DFT results

- α-arsenic(III) telluride, H at an interstitial site (H_i): r²SCAN+rVV10 with HSE06 band edges (remark: a lower state may be missing; this method missed its lab check on levels) zero phonon line (electron capture at charge 0) 0.51 eV
- α-cristobalite SiO2(101) with 4.9 single silanols per nm², etch step (*O)3SiH + HF(g) + H2O(g) → (*O)2SiHF + *OH + H2O(g) (HF breaking the Si-O back bond, with H2O as the proton's relay), 1.63 nm² cell: rev-vdW-DF2//r²SCAN+rVV10 (remark: not checked against measurements) co-adsorption energy of both molecules before reaction (negative if bound) -1.29 eV, reaction energy (from the separated reactants to the separated products) 0.11 eV, reaction energy (from the separated reactants to the separated products, at the best site found) -0.42 eV, reaction energy (from the separated reactants to the adsorbed products, before desorption) -0.38 eV
- gallium(III) arsenide (F-43m, no. 216), (111) lamella of four hexagonal-stacked layers, for the pair of interfaces, repeat distance 52 Å: TASK on r²SCAN geometries (remark: not checked against measurements) calculated band gap without the fault 1.666 eV
- wurtzite GaN (P63mc), Re on Ga's site, net spin 0 μB at charge +4 and 1 μB at charge +3: r2SCAN meta-GGA (remark: an unsure charge correction; one charge would lose its carrier to a band; from an extrapolated curve; such barriers missed their lab check, and real ones can be far lower) classical capture barrier from the configuration-coordinate curves (electron capture at charge +4) 1.86 eV
- a-InZnO (In:Zn = 1:5), O atom (neighbours Zn at 1.92 Å (which has 5 O), Zn at 1.93 Å (4 O), Zn at 1.95 Å (4 O), Zn at 2.06 Å (5 O)), defect-free, melt-quenched sample 1: r²SCAN ΔSCF (remark: not checked against measurements; a learned potential made the glass) core-level O 1s binding-energy shift (relative to its element's mean in the defect-free film) -0.52 eV
- the aqueous oxidation of the Si-H bond of SiH(SiH3)2-H (a cluster model of silicon) by H2O2 with HCl, 3 further explicit waters, etchant at 1 mol/L, its parts already together, one-step oxidation: ωB97M-V/C-PCM//B3LYP-D4 (remark: this method missed its lab check; the change with temperature is unreliable; probably too high, as this functional overestimates saddles with a long O-O bond) log10 of the Eyring rate per bond in s⁻¹ (80 °C, 1 mol/L of preassociated etchant) -9.1
- gas-phase ion-pair formation e⁻ + BH(NMe2)2 → BH(NMe2)⁺ + NMe2⁻ + e⁻: PBE0-D3(BJ)//ωB97X-D3(BJ) (remark: not checked against measurements) thermochemical threshold energy at 0 K 10.73 eV
- clean W(110), H2O adsorbed on a full inhibitor layer of chlorotrimethylsilane (bound by SiMe3Cl → SiC3H9* + Cl*; 2.0 per nm²), A = 1.48 nm², P = 10 Pa: transition-state theory on optB88-vdW//r²SCAN+rVV10 (remark: r2SCAN+rVV10 missed its lab check on layers' densities and losses; includes a rearrangement of the surface) log10 of the equilibrium fractional coverage by the intact molecule, ignoring reactions (250 °C) -6.8
- aqueous cleavage of the Ge-O bond of Ge(GeH3)3-OGeH3 (a cluster model of germanium's native oxide) by water, pure water, 3 explicit water molecules added, direct reaction, no adduct formed: B3LYP-D4/C-PCM (remark: this method missed its lab check) Gibbs energy rise at 25 °C (between the two points that set ωB97M-V's barrier) 94.4 kJ/mol
- clean Al(111), F atom (bonded to Al of the surface) of adsorbed atomic F, 0.91 nm⁻² coverage: PBEsol ΔSCF on r²SCAN+rVV10 geometries (remark: not checked against measurements) core-level F 1s binding-energy shift (relative to F bonded to H in gaseous HF, after adding the adsorbate-free surface's work function) -6.27 eV
- gas-phase reaction PhEt → cyclo[C(CH2)CHCHCHCHCH] + CH3, PhEt: ethylbenzene: optB88-vdW//PBE0-D3(BJ) reaction enthalpy at 298 K 305.6 kJ/mol
- Rh(111) bearing 4.0 terrace Br per nm², etch step *RhBr + *Br → RhBr2(g) (the Rh is an adatom, and takes Br from the terrace), 0.99 nm^2 surface supercell: r²SCAN+rVV10 (remark: not checked against measurements; a higher saddle may lie on the way; another form of the site takes a further ligand with no barrier; r2SCAN+rVV10's magnetism here may be an artefact) activation barrier 0.13 eV, reverse barrier (from the adsorbed products) 0.50 eV
- wurtzite aluminum nitride (P63mc, no. 186), H–vacancy defect pair (H_i–V_N), charge +1, spin 1/2, about C1 symmetry, nucleus: Al with 4 N at 1.88 to 1.90 Å, 3.02 Å from the atom with the most spin: DD-PBE0 on HSE06 geometries (remark: this charge is never the stable one; the isotropic part lacks core polarization) isotropic ²⁷Al hyperfine coupling a 15.6 MHz, axial ²⁷Al hyperfine coupling b (A∥ = a + 2b) 1.07 MHz
- amorphous InGaZnO4 quenched at 270 K/ps, In atom (bonded to 6 O at 2.04 to 2.56 Å), defect-free, melt-quenched sample 2: r²SCAN with semicore states (remark: such values missed their lab check, which had only other elements; a learned potential made the glass) quadrupole coupling C_Q of ¹¹⁵In -362 MHz
- gas-phase dissociation AlMe2F⁻ → AlMeF + CH3⁻: ωB97M-V//ωB97X-D3(BJ) (remark: not checked against measurements; the ion is at best metastable) dissociation energy at 0 K 3.56 eV
- the reaction SiClN(C(CH3)(NCH(CH3)2))(CH(CH3)2)* → iPr-amd* + SiCl* on Co/Si-terminated CoSi2(110), iPr-amd: N,N'-diisopropylacetamidinate: optB88-vdW//rev-vdW-DF2 (remark: not checked against measurements) reaction energy (each species adsorbed separately) -0.51 eV
- Si(100)-(2×1) surface with every surface dimer terminated by one Br per atom, etch step (*Si)SiBr3 + *Si-Br → *Si-*Si + SiBr4(g), where the two that stay were already bonded before the step (SiBr4 leaving, with a neighbour's Br; once the site has reacted with 2 HBr), 1.18 nm^2 surface supercell: transition-state theory on r²SCAN+rVV10 (remark: this method missed its lab check on barriers; includes the strain of a crowded layer) log10 of the rate constant of crossing the barrier in s⁻¹ (25 °C) 3.1, log10 of the rate constant of crossing the barrier in s⁻¹ (250 °C) 7.7, log10 of the rate constant of crossing the barrier in s⁻¹ (600 °C) 10.2
- Ge(100)-(2×1), with one OH and one H on each dimer, and every OH on the same side of the row, etch step (*Ge)2(*GeH)Ge(OH) + HCl(g) → (*Ge)2(*GeH)GeCl + H2O(g) (HCl replacing OH), at the Ge that starts bonded to O at 1.80, Ge at 2.44, Ge at 2.45 and Ge at 2.52 Å, whose 1.80 Å bond breaks, 1.28 nm² cell: rev-vdW-DF2//r²SCAN+rVV10 (remark: not checked against measurements) reaction energy (from the separated reactants to the separated products) -0.64 eV, reaction energy (from the separated reactants to the adsorbed products, before desorption) -1.22 eV, desorption energy of the gaseous product 0.59 eV
- amorphous Si3N4, surface groups: 4.3 NH2/nm² + 4.3 NH/nm², reaction RuCpEt(CO)2 → Ru(C5H5)Et(CO)* + CO (RuCpEt(CO)2 = dicarbonyl(cyclopentadienyl)(ethyl)ruthenium) at a full inhibitor layer of acetylacetone (enol) (bound by Hacac + NH2* → C5H7O2* + NH3; 3.4 per nm²), less one molecule per cell,, A = 1.16 nm², P = 10 Pa: transition-state theory on rev-vdW-DF2//r²SCAN+rVV10 (remark: not checked against measurements; a higher saddle may lie on the way; its edge-sharing tetrahedra may be unusually reactive; no saddle was found; one patch of a glass that a learned potential made; the products lie above the transition state; the slab has a lower form; with estimated vibrations) log10 of the net rate per site in s⁻¹, ignoring competing reactions (150 °C) -30.4, log10 of the net rate per site in s⁻¹, ignoring competing reactions (250 °C) -25.0, log10 of the net rate per site in s⁻¹, ignoring competing reactions (350 °C) -21.4
- Ru(0001), with a quarter layer of O in hcp hollows (2×2), surface Ru atom (bonded to 9 Ru, and to F of the adsorbate; 1.2 Å below the adsorbate-free surface's top heavy atom; one of 2 alike) beside intact adsorbed HfF4, coverage 0.99 per nm²: r²SCAN+rVV10 shortest bond length Ru-Ru 2.58 Å, longest bond length Ru-Ru 2.74 Å, bond length Ru-F (to the adsorbate) 2.36 Å
- reaction SiH3N(CH3)2* → SiH2N(CH3)2* + H* on Ni-terminated δ-Ni2Si(100) (axes b < a < c) precovered with 1.3 iPr-amd per nm², 1.57 nm² cell, iPr-amd: N,N'-diisopropylacetamidinate: harmonic transition-state theory on r²SCAN+rVV10//rev-vdW-DF2 (remark: the same calculation in rev-vdW-DF2 missed its lab check on clean surfaces' barriers; the surface itself rearranges; the layer rearranges into a higher form than its reference, and a lower one may exist; may be too fast, as any rise to the separated fragments isn't counted) log10 of the forward rate constant in s⁻¹ (200 °C) 10.6, log10 of the forward rate constant in s⁻¹ (300 °C) 10.8, log10 of the forward rate constant in s⁻¹ (400 °C) 11.0
- amorphous In2O3 (a-In2O3), O atom (bonded to 3 In at 2.06 to 2.17 Å), defect-free, melt-quenched sample 3: r2SCAN meta-GGA (remark: such values missed their lab check; a learned potential made the glass) quadrupole coupling C_Q of ¹⁷O 2.56 MHz, field-gradient asymmetry η 0.70
- zinc-blende GeSi, substitutional Zr impurity at the Si site (Zr_Si), ordered structure, neutral charge state, off-center Zr, defect concentration 1×10²⁰ cm⁻³, T = 300 K, RTA: PBEsol (partly with r²SCAN force constants) + T-matrix and Boltzmann transport (remark: the same calculation in r2SCAN missed its lab check; from a small supercell, whose images affect the defect strongly; the real, disordered material conducts heat much less well) phonon frequency (below which 50% of the heat is carried) 1.1 THz, phonon mean free path (below which 50% of the heat is carried) 1000 nm
- gaseous NbF5(PH3)⁻, doublet, anion of: pentafluoro(phosphine)niobium: ωB97X-D3(BJ) shortest Nb-F distance (center to ligand) 1.917 Å, longest Nb-F distance (center to ligand) 1.992 Å, Nb-P distance 2.685 Å, smallest F-Nb-F angle 90 degrees, largest F-Nb-F angle 179 degrees, smallest F-Nb-P angle 75 degrees
- addition channel of the gas-phase MoOCl3 + HCl reaction leading to Mo(OH)Cl4: r²SCAN-D4//ωB97X-D3(BJ) (remark: not checked against measurements) reaction enthalpy at 298 K -8.5 kJ/mol
- the gas-phase addition MoO2Br2 + SiH4 → MoH(O)(SiH3O)Br2: CCSD(T)//ωB97X-D3(BJ) (remark: not checked against measurements; its basis overbinds saddles with such heavy atoms, so the barrier is probably too low) activation enthalpy at 298 K (from separated reactants, singlet path) 90.3 kJ/mol
- monoclinic ZrO2 (P21/c), Si on Zr's site: r2SCAN meta-GGA (remark: this charge state isn't settled) Bader charge of the Si atom (defect charge +4) 3.31 e, Bader charge of the Si atom (defect charge +3) 3.31 e, Bader charge of the Si atom (defect charge +2) 3.29 e
- gas-phase reaction e + GeI2 → GeI + I⁺ + 2e: ωB97M-V//ωB97X-D3(BJ) (remark: not checked against measurements) thermochemical threshold energy at 0 K 12.88 eV
- gas-phase reaction SiMe3(OEt) + NH3 → SiMe3(NH2) + EtOH: ωB97M(2)//PBE0-D3(BJ) (remark: not checked against measurements; the barrier from the reactants' complex may be much higher) activation enthalpy at 298 K (one step, from separated reactants) 146.6 kJ/mol
- initially bare Ir(111), after adsorbing 1.3 N per nm², reaction 1/2 N2(g) → N(surface), 0.76 nm² cell: RPBE//r²SCAN+rVV10 (remark: r2SCAN+rVV10 missed its lab check) mean reaction energy (from zero up to this coverage) 0.16 eV
- thermal ALD cycle Rh(CH2CHCH2)3 → purge → Al(CH3)3 → purge for RhAl on the Al/Rh-terminated (110) surface of RhAl, doses: 10 Pa for 2 s then 100 Pa for 10 s, with 5 s purges: a mean-field microkinetic model on r²SCAN+rVV10//rev-vdW-DF2 (worse than guessing on published processes) (remark: this model missed its lab check; the model has no sink for the precursor's carbon, so any that stays limits growth; no growth of RhAl, with solid C favoured; that may be false, as this functional puts deposition too far uphill; the co-reactant alone keeps depositing its own metal) net Al growth per cycle (300 °C) 0.00 atoms/nm², net Rh growth per cycle (300 °C) 0.00 atoms/nm²
- gas-phase reaction e + CH2FBr → CH2Br + F⁺ + 2e: B2GP-PLYP-D3(BJ)//ωB97X-D3(BJ) (remark: this method's mean absolute error is over its lab check's limit) thermochemical threshold energy at 0 K 21.96 eV